Calculated properties

[optB88-vdW//rev-vdW-DF2] elementary step CH3N* + * → CH2N* + H* on NiAl(100) with Al termination (remark: not checked against measurements): reaction energy (each species adsorbed separately) = -0.06 eV
[ωB97M-V//r2SCAN+rVV10] fluorinated wurtzite ZnO(10-10) with 11.9 F/nm², ligand transfer F* + CH3COCl → Cl* + CH3COF, which hands Cl to a top Zn atom (originally bonded to 4 F and 1 O), in-plane supercell area: 1.34 nm2 (remark: not checked against measurements; the surface is metastable, as it has a lower form): reaction energy (from the separated reactants to the separated products) = -0.76 eV, reaction energy (from the separated reactants to the adsorbed products, before desorption) = -1.16 eV, desorption energy of the gaseous product = 0.41 eV
[r2SCAN+rVV10//rev-vdW-DF2] reaction Cu(Me-amd)* + H* → Cu* + HMe-amd* on Al/Cu-terminated θ-CuAl2(101), HMe-amd: N,N'-dimethylacetamidine, Me-amd: N,N'-dimethylacetamidinate (remark: this method puts whole depositions too far uphill): reaction energy (each species adsorbed separately) = 0.71 eV
[rev-vdW-DF2] reaction TaCpN* + H* → TaN* + CpH* on N-terminated ε-TaN(10-11) (remark: this method puts whole depositions too far uphill): reaction energy (each species adsorbed separately) = 1.36 eV
[rev-vdW-DF2] SiH2Cl2* → SiHCl2* + H* on Cl-precovered, Si-terminated CoSi2(111) (9.0 Cl/nm²), periodic surface cell of 1.12 square nanometres (remark: not checked against measurements; the surface itself rearranges; may include a further rebuilding of the surface): reaction energy (each species adsorbed separately) = 0.78 eV
[rev-vdW-DF2//r2SCAN+rVV10] α-AlF3, (11-20) surface, ligand transfer F* + Hacac → acac* + HF, which hands acac to a top Al atom (originally bonded to 5 F), in-plane supercell area: 1.39 nm2 (remark: not checked against measurements; the product has a lower form): reaction energy (from the separated reactants to the separated products) = -0.70 eV, desorption energy of the gaseous product = 1.45 eV
[rev-vdW-DF2] elementary step CH3CH2CH2* + * → CH3CHCH2* + H* on Ir(100) (remark: not checked against measurements): reaction energy (each species adsorbed separately) = -0.66 eV
[rev-vdW-DF2] reaction Al(N(CH3)2)F2* → Al(N(CH3)2)F* + F* on Al-terminated D023-ZrAl3(110) (remark: this method puts whole depositions too far uphill): reaction energy (each species adsorbed separately) = 0.26 eV
[r2SCAN+rVV10//rev-vdW-DF2] reaction of adsorbed cyclo[C(CH)CHCHCHCH] with adsorbed O to adsorbed cyclo[C(C)CHCHCHCH] and OH on Rh(100) (remark: not checked against measurements): reaction energy (each species adsorbed separately) = -0.14 eV
[rev-vdW-DF2] reaction Co(CH3C(O)CHC(CH2)O)(acac)2* → Co(acac)2* + CH3C(O)CHC(CH2)O* on Al/Co-terminated CoAl(110), acac: acetylacetonate (remark: this method puts whole depositions too far uphill; close to its periodic image, so may depend on the cell's size; the program warned about an electronic state): reaction energy (each species adsorbed separately) = -1.16 eV
[r2SCAN+rVV10//rev-vdW-DF2] reaction Al(CH3CH(CH2)CH3)(Cp)* → Al(CH3CH(CH2)CH3)* + (Cp)* on Al/Cu-terminated η2-CuAl(001) (axes b < c < a) (remark: this method puts whole depositions too far uphill): reaction energy (each species adsorbed separately) = -0.21 eV
[optB88-vdW//rev-vdW-DF2] reaction Hf(HN(CH3)2)(N(CH3)2)2CpN* → Hf(N(CH3)2)2CpN* + HN(CH3)2* on Hf/N-terminated HfN(100) (remark: this method puts whole depositions too far uphill): reaction energy (each species adsorbed separately) = -0.37 eV
[RPBE//rev-vdW-DF2] decomposition of surface-bound CH3CH2OH to surface-bound CH3CH2O and H on Ru(0001) with 5.9 coadsorbed CH3 per nm², periodic surface cell of 1.02 square nanometres (remark: not checked against measurements): reaction energy (each species adsorbed separately) = -0.54 eV
[rev-vdW-DF2] the reaction TiO(CH3CH(CH3)O)3* → TiO(CH3CH(CH3)O)2* + CH3CH(CH3)O* on N/Ti-terminated TiN(100) (remark: this method puts whole depositions too far uphill): reaction energy (each species adsorbed separately) = 0.92 eV
[RPBE//rev-vdW-DF2] reaction Al(acac)(CH3)* → Al(acac)* + CH3* on Al-terminated Ni2Al3(10-11), acac: acetylacetonate (remark: this method puts whole depositions too far uphill): reaction energy (each species adsorbed separately) = 0.49 eV
[rev-vdW-DF2] MoSi2(110) surface step SiI2OH(a) → SiIOH(a) + I(a) (tetragonal phase, Mo/Si-terminated) (remark: not checked against measurements): reaction energy (each species adsorbed separately) = 0.12 eV
[rev-vdW-DF2//r2SCAN+rVV10] (101) face of α-cristobalite (SiO2) bearing 4.9 single silanols (≡Si–OH) per square nanometre, reaction O-Ta(NMe2)4* → O-Ta(NMe2)2(NMeCH2)* + HNMe2 (hydrogen transfer between ligands; following O-H* + Ta(NMe2)5 → O-Ta(NMe2)4* + HNMe2; the grafted Ta is bonded to one O of the surface), computational cell spanning 1.63 nm^2 (remark: not checked against measurements): reaction energy (to the separated products) = 1.32 eV, reaction energy (to the separated products, at the best site found) = 1.10 eV, reaction energy (to the adsorbed products, before desorption) = 0.81 eV, desorption energy of the gaseous product = 0.52 eV
[r2SCAN+rVV10] H-covered Si(110) surface, apart from the reacting sites, reaction CH3* + H* → CH4(g) (recombinative desorption) at two top atoms that face each other across a trough (Ge-CH3 and Ge-H), 1.25 nm² simulation cell (remark: not checked against measurements; a state with two lone dangling bonds may have a lower, spin-polarized form): reaction energy (to the separated products) = 1.29 eV, reaction energy (to the adsorbed products, before desorption) = 1.19 eV, desorption energy of the gaseous product = 0.10 eV
[rev-vdW-DF2] the reaction CH4* → CH3* + H* on Ni/Si-terminated NiSi(111) precovered with 5.2 CH3 per nm², 1.16 nm² cell (remark: not checked against measurements): reaction energy (each species adsorbed separately) = 0.94 eV
[r2SCAN+rVV10//rev-vdW-DF2] reaction Ti(CH3)2Cp2* → Ti(CH2)(CH3)Cp2* + H* on Si/Ti-terminated C54-TiSi2(131) (axes a < b < c) (remark: this method puts whole depositions too far uphill; an adsorbate's ring lies on the surface, and has nearly left its metal): reaction energy (each species adsorbed separately) = 0.02 eV
[rev-vdW-DF2//r2SCAN+rVV10] W(110) whose terrace holds 3.5 Br atoms per nm², etch step *WBr4 + *Br → WBr5(g) (the W is an adatom, and takes Br from the terrace), in-plane supercell area: 1.13 nm2 (remark: not checked against measurements; other bonds change too): reaction energy (to the adsorbed products, before desorption) = 0.81 eV
[RPBE//r2SCAN+rVV10] hydroxylated monoclinic HfO2(-111), with 2.3 terminal OH and 2.3 bridging OH per nm², reaction O-H* + O-Zr(C5H5)(NMe2)2* → (O)2Zr(C5H5)(NMe2)* + HNMe2 (later ligand exchange; following O-H* + ZrCp(NMe2)3 → O-Zr(C5H5)(NMe2)2* + HNMe2; the grafted Zr is bonded to two O of the surface), 1.31 nm² cell (remark: not checked against measurements): reaction energy (to the separated products) = -0.09 eV, reaction energy (to the separated products, at the best site found) = -0.45 eV, reaction energy (to the adsorbed products, before desorption) = 0.40 eV, desorption energy of the gaseous product = -0.49 eV
[optB88-vdW//rev-vdW-DF2] cyclo[CH(SiCl2)CHCHCHCH]* -> (Cp)* + SiCl2* on Si-terminated Mo5Si3(110) (remark: not checked against measurements): reaction energy (each species adsorbed separately) = 0.34 eV
[r2SCAN+rVV10//rev-vdW-DF2] decomposition of surface-bound HCHO to surface-bound HCO and H on Mo(110) with 1.7 coadsorbed C6H6 per nm², periodic surface cell of 1.75 square nanometres (remark: not checked against measurements): reaction energy (each species adsorbed separately) = -0.53 eV